First-principles data

With HSE06 on r2SCAN geometries, we obtain for an O atom (bonded to 1 In, 1 Ga and 2 Zn; 2.41 Å from the defect) at interstitial H (charge -1; as H on metal; nearest metals In at 1.9 Å, Zn at 1.9 Å, In at 2.3 Å, Ga at 3.1 Å and In at 3.3 Å) in low-density non-crystalline InGaZnO₄ (mass density 4.75 g/cm³) (remark: such values missed their lab check; a learned potential made the glass; usually not the lowest form at this charge; includes a lasting rearrangement of the glass) an electric quadrupole coupling constant C_Q of the O-17 nucleus of -2.68 MHz.